## α-cristobalite SiO2(101) surface with a single-silanol density of 4.9 nm⁻², reaction O-Si(OEt)3* + H2O + H2O → O-Si(OH)(OEt)2* + EtOH + H2O (co-reactant's ligand exchange; following O-H* + Si(OEt)4 → O-Si(OEt)3* + EtOH; the grafted Si is bonded to one O of the surface), lateral cell area of 1.63 nm²
r2SCAN+rVV10 results
length of the new Si-O bond in the product: 1.62 Å

## monoclinic hafnium oxide, lutetium–tungsten defect pair (Lu_{Hf}–W_{Hf}), charge 0, spin 1/2, about C1 symmetry, nucleus: Lu with 7 O at 2.14 to 2.33 Å, part of the defect, 3.3 Å from the atom with the most spin
HSE06 hybrid DFT results
remark: the isotropic part lacks core polarization
isotropic ¹⁷⁵Lu hyperfine coupling a: 30.1 MHz
axial ¹⁷⁵Lu hyperfine coupling b (A∥ = a + 2b): 1.54 MHz